With HSE06, we obtain for SnGe2Se2S (Cmc21, No. 36) a calculated VBM–CBM gap of 1.65 eV.
Calculations on the Hf-Zr-Mn-Rh compound HfZrMnRh (P4mm, No. 99) with r2SCAN yield a calculated VBM–CBM gap of 0.00 eV.
Calculations on Ba2MnHfO6 (barium manganese hafnium oxide) (Fm-3m, No. 225) with r2SCAN+U yield a calculated VBM–CBM gap of 2.35 eV.
With HSE06, we obtain for Hf2NiSi2 (hafnium nickel silicide) (P4/mbm, No. 127) a calculated VBM–CBM gap of 0.00 eV.